Calculated properties

pair of neutral Al and Tl atoms in vacuum, lowest-energy electronic state found; scalar-relativistic r²SCAN; E(next) − E(lowest) for the electron configurations found at R = 0.8 Å 0.64 eV; E(next) − E(lowest) for the electron configurations found at R = 0.9 Å 0.57 eV; E(next) − E(lowest) for the electron configurations found at R = 1 Å 0.25 eV; E(next) − E(lowest) for the electron configurations found at R = 1.1 Å 0.71 eV; E(next) − E(lowest) for the electron configurations found at R = 1.8 Å 0.99 eV; E(next) − E(lowest) for the electron configurations found at R = 2 Å 0.95 eV
pair of neutral Cu and Ta atoms in vacuum, lowest-energy electronic state found; scalar-relativistic r²SCAN; E(next) − E(lowest) for the electron configurations found at R = 1.3 Å 0.28 eV; E(next) − E(lowest) for the electron configurations found at R = 1.4 Å 0.02 eV; E(next) − E(lowest) for the electron configurations found at R = 1.5 Å 0.22 eV; E(next) − E(lowest) for the electron configurations found at R = 1.6 Å 0.26 eV; E(next) − E(lowest) for the electron configurations found at R = 1.8 Å 0.27 eV; E(next) − E(lowest) for the electron configurations found at R = 2 Å 0.21 eV
free pair of neutral tungsten atoms, lowest-energy electronic state found; scalar-relativistic r²SCAN; E(next) − E(lowest) for the electron configurations found at R = 1 Å 0.28 eV; E(next) − E(lowest) for the electron configurations found at R = 1.1 Å 0.31 eV; E(next) − E(lowest) for the electron configurations found at R = 1.2 Å 0.33 eV; E(next) − E(lowest) for the electron configurations found at R = 1.3 Å 0.37 eV; E(next) − E(lowest) for the electron configurations found at R = 1.4 Å 0.46 eV; E(next) − E(lowest) for the electron configurations found at R = 1.5 Å 0.62 eV
an isolated pair of neutral Al and Ru atoms, lowest electronic state found; scalar-relativistic r²SCAN; E(next) − E(lowest) for the electron configurations found at R = 0.7 Å 0.63 eV; E(next) − E(lowest) for the electron configurations found at R = 0.8 Å 0.71 eV; E(next) − E(lowest) for the electron configurations found at R = 0.9 Å 0.15 eV; E(next) − E(lowest) for the electron configurations found at R = 1 Å 0.87 eV; E(next) − E(lowest) for the electron configurations found at R = 1.3 Å 0.20 eV; E(next) − E(lowest) for the electron configurations found at R = 1.4 Å 0.47 eV
an isolated pair of neutral Te and Re atoms, lowest electronic state found; scalar-relativistic r²SCAN; E(next) − E(lowest) for the electron configurations found at R = 0.4 Å 0.78 eV; E(next) − E(lowest) for the electron configurations found at R = 0.45 Å 0.72 eV; E(next) − E(lowest) for the electron configurations found at R = 0.5 Å 0.84 eV; E(next) − E(lowest) for the electron configurations found at R = 0.9 Å 0.59 eV; E(next) − E(lowest) for the electron configurations found at R = 1 Å 0.40 eV; E(next) − E(lowest) for the electron configurations found at R = 1.1 Å 0.73 eV
an isolated pair of neutral K and As atoms, lowest electronic state found; scalar-relativistic r²SCAN; E(next) − E(lowest) for the electron configurations found at R = 0.7 Å 0.94 eV; E(next) − E(lowest) for the electron configurations found at R = 0.8 Å 0.10 eV; E(next) − E(lowest) for the electron configurations found at R = 2 Å 0.42 eV; E(next) − E(lowest) for the electron configurations found at R = 2.2 Å 0.45 eV; E(next) − E(lowest) for the electron configurations found at R = 2.4 Å 0.40 eV; E(next) − E(lowest) for the electron configurations found at R = 2.6 Å 0.06 eV
pair of neutral V and Hg atoms in vacuum, lowest-energy electronic state found; scalar-relativistic r²SCAN; E(next) − E(lowest) for the electron configurations found at R = 1.4 Å 0.81 eV; E(next) − E(lowest) for the electron configurations found at R = 1.8 Å 0.73 eV; E(next) − E(lowest) for the electron configurations found at R = 2 Å 0.26 eV; E(next) − E(lowest) for the electron configurations found at R = 2.2 Å 0.03 eV; E(next) − E(lowest) for the electron configurations found at R = 2.4 Å 0.05 eV; E(next) − E(lowest) for the electron configurations found at R = 2.6 Å 0.07 eV
pair of neutral Ti and Tl atoms in vacuum, lowest-energy electronic state found; scalar-relativistic r²SCAN; E(next) − E(lowest) for the electron configurations found at R = 0.3 Å 0.62 eV; E(next) − E(lowest) for the electron configurations found at R = 0.35 Å 0.85 eV; E(next) − E(lowest) for the electron configurations found at R = 0.4 Å 0.11 eV; E(next) − E(lowest) for the electron configurations found at R = 0.45 Å 0.27 eV; E(next) − E(lowest) for the electron configurations found at R = 0.5 Å 0.16 eV; E(next) − E(lowest) for the electron configurations found at R = 0.6 Å 0.56 eV
an isolated pair of neutral Cl and Tc atoms, lowest electronic state found; scalar-relativistic r²SCAN; E(next) − E(lowest) for the electron configurations found at R = 1.5 Å 0.28 eV; E(next) − E(lowest) for the electron configurations found at R = 1.6 Å 0.18 eV; E(next) − E(lowest) for the electron configurations found at R = 1.8 Å 0.22 eV; E(next) − E(lowest) for the electron configurations found at R = 2 Å 0.19 eV
an isolated pair of neutral C and Zn atoms, lowest electronic state found; scalar-relativistic r²SCAN; E(next) − E(lowest) for the electron configurations found at R = 0.45 Å 0.69 eV; E(next) − E(lowest) for the electron configurations found at R = 0.5 Å 0.55 eV; E(next) − E(lowest) for the electron configurations found at R = 0.6 Å 0.38 eV; E(next) − E(lowest) for the electron configurations found at R = 0.7 Å 0.05 eV; E(next) − E(lowest) for the electron configurations found at R = 0.8 Å 0.13 eV; E(next) − E(lowest) for the electron configurations found at R = 0.9 Å 0.09 eV
an isolated pair of neutral S and Ar atoms, lowest electronic state found; scalar-relativistic r²SCAN; E(next) − E(lowest) for the electron configurations found at R = 0.15 Å 0.26 eV; E(next) − E(lowest) for the electron configurations found at R = 0.2 Å 0.21 eV; E(next) − E(lowest) for the electron configurations found at R = 0.25 Å 0.26 eV; E(next) − E(lowest) for the electron configurations found at R = 0.3 Å 0.56 eV; E(next) − E(lowest) for the electron configurations found at R = 0.7 Å 0.43 eV; E(next) − E(lowest) for the electron configurations found at R = 2.2 Å 0.05 eV
pair of neutral Fe and Mo atoms in vacuum, lowest-energy electronic state found; scalar-relativistic r²SCAN; E(next) − E(lowest) for the electron configurations found at R = 2 Å 0.23 eV
an isolated pair of neutral F and Ta atoms, lowest electronic state found; scalar-relativistic r²SCAN; E(next) − E(lowest) for the electron configurations found at R = 0.2 Å 0.82 eV; E(next) − E(lowest) for the electron configurations found at R = 0.25 Å 0.68 eV; E(next) − E(lowest) for the electron configurations found at R = 0.7 Å 0.14 eV; E(next) − E(lowest) for the electron configurations found at R = 0.9 Å 0.13 eV; E(next) − E(lowest) for the electron configurations found at R = 1 Å 0.79 eV; E(next) − E(lowest) for the electron configurations found at R = 1.1 Å 0.80 eV
pair of neutral Co and Cd atoms in vacuum, lowest-energy electronic state found; scalar-relativistic r²SCAN; E(next) − E(lowest) for the electron configurations found at R = 1.3 Å 0.36 eV; E(next) − E(lowest) for the electron configurations found at R = 1.4 Å 0.19 eV; E(next) − E(lowest) for the electron configurations found at R = 1.5 Å 0.13 eV; E(next) − E(lowest) for the electron configurations found at R = 1.6 Å 0.35 eV; E(next) − E(lowest) for the electron configurations found at R = 1.8 Å 0.29 eV; E(next) − E(lowest) for the electron configurations found at R = 2 Å 0.22 eV
pair of neutral K and Sr atoms in vacuum, lowest-energy electronic state found; scalar-relativistic r²SCAN; E(next) − E(lowest) for the electron configurations found at R = 2.6 Å 0.36 eV; E(next) − E(lowest) for the electron configurations found at R = 2.8 Å 0.27 eV; E(next) − E(lowest) for the electron configurations found at R = 3 Å 0.14 eV; E(next) − E(lowest) for the electron configurations found at R = 3.25 Å 0.06 eV; E(next) − E(lowest) for the electron configurations found at R = 3.5 Å 0.24 eV; E(next) − E(lowest) for the electron configurations found at R = 3.75 Å 0.40 eV
pair of neutral As and Pd atoms in vacuum, lowest-energy electronic state found; scalar-relativistic r²SCAN; E(next) − E(lowest) for the electron configurations found at R = 1.3 Å 0.47 eV; E(next) − E(lowest) for the electron configurations found at R = 1.4 Å 0.20 eV; E(next) − E(lowest) for the electron configurations found at R = 1.5 Å 0.03 eV; E(next) − E(lowest) for the electron configurations found at R = 1.6 Å 0.06 eV; E(next) − E(lowest) for the electron configurations found at R = 1.8 Å 0.07 eV; E(next) − E(lowest) for the electron configurations found at R = 2 Å 0.05 eV
an isolated pair of neutral Co and Nb atoms, lowest electronic state found; scalar-relativistic r²SCAN; E(next) − E(lowest) for the electron configurations found at R = 0.5 Å 0.53 eV; E(next) − E(lowest) for the electron configurations found at R = 0.6 Å 0.75 eV; E(next) − E(lowest) for the electron configurations found at R = 0.7 Å 0.09 eV; E(next) − E(lowest) for the electron configurations found at R = 0.8 Å 0.41 eV; E(next) − E(lowest) for the electron configurations found at R = 0.9 Å 0.33 eV; E(next) − E(lowest) for the electron configurations found at R = 1 Å 0.04 eV
pair of neutral Si and I atoms in vacuum, lowest-energy electronic state found; scalar-relativistic r²SCAN; E(next) − E(lowest) for the electron configurations found at R = 0.25 Å 0.71 eV; E(next) − E(lowest) for the electron configurations found at R = 0.3 Å 0.64 eV; E(next) − E(lowest) for the electron configurations found at R = 0.35 Å 0.16 eV; E(next) − E(lowest) for the electron configurations found at R = 0.5 Å 0.36 eV; E(next) − E(lowest) for the electron configurations found at R = 0.6 Å 0.01 eV; E(next) − E(lowest) for the electron configurations found at R = 0.8 Å 0.56 eV
an isolated pair of neutral Cs and Ir atoms, lowest electronic state found; scalar-relativistic r²SCAN; E(next) − E(lowest) for the electron configurations found at R = 0.45 Å 0.67 eV; E(next) − E(lowest) for the electron configurations found at R = 0.5 Å 0.03 eV; E(next) − E(lowest) for the electron configurations found at R = 0.6 Å 0.94 eV; E(next) − E(lowest) for the electron configurations found at R = 0.7 Å 0.93 eV; E(next) − E(lowest) for the electron configurations found at R = 0.8 Å 0.01 eV; E(next) − E(lowest) for the electron configurations found at R = 0.9 Å 0.67 eV
pair of neutral F and Sc atoms in vacuum, lowest-energy electronic state found; scalar-relativistic r²SCAN; E(next) − E(lowest) for the electron configurations found at R = 1.5 Å 0.06 eV
pair of neutral Na and Lu atoms in vacuum, lowest-energy electronic state found; scalar-relativistic r²SCAN; E(next) − E(lowest) for the electron configurations found at R = 3 Å 0.07 eV
pair of neutral He and Sn atoms in vacuum, lowest-energy electronic state found; scalar-relativistic r²SCAN; E(next) − E(lowest) for the electron configurations found at R = 0.1 Å 0.59 eV; E(next) − E(lowest) for the electron configurations found at R = 0.125 Å 0.68 eV; E(next) − E(lowest) for the electron configurations found at R = 0.15 Å 0.70 eV; E(next) − E(lowest) for the electron configurations found at R = 0.2 Å 0.86 eV; E(next) − E(lowest) for the electron configurations found at R = 2.2 Å 0.86 eV; E(next) − E(lowest) for the electron configurations found at R = 2.4 Å 0.55 eV
an isolated pair of neutral Br and La atoms, lowest electronic state found; scalar-relativistic r²SCAN; E(next) − E(lowest) for the electron configurations found at R = 1.2 Å 0.26 eV; E(next) − E(lowest) for the electron configurations found at R = 1.3 Å 0.17 eV; E(next) − E(lowest) for the electron configurations found at R = 1.4 Å 0.16 eV; E(next) − E(lowest) for the electron configurations found at R = 1.5 Å 0.18 eV; E(next) − E(lowest) for the electron configurations found at R = 1.6 Å 0.52 eV; E(next) − E(lowest) for the electron configurations found at R = 1.8 Å 0.09 eV
pair of neutral Sc and Tl atoms in vacuum, lowest-energy electronic state found; scalar-relativistic r²SCAN; E(next) − E(lowest) for the electron configurations found at R = 1.2 Å 0.01 eV; E(next) − E(lowest) for the electron configurations found at R = 1.3 Å 0.18 eV; E(next) − E(lowest) for the electron configurations found at R = 1.4 Å 0.36 eV; E(next) − E(lowest) for the electron configurations found at R = 1.5 Å 0.35 eV; E(next) − E(lowest) for the electron configurations found at R = 1.6 Å 0.23 eV; E(next) − E(lowest) for the electron configurations found at R = 1.8 Å 0.01 eV